DFT results

perovskite cell of 8 CaTiO₃ units with 4 of its titanium atoms replaced by hafnium, one quasi-random cell, stress-free / r2SCAN+rVV10 (remark: not checked against measurements) / excess energy over a mechanical mixture of 0.5 perovskite CaTiO₃ and 0.5 perovskite CaHfO₃ 77.7 meV per formula unit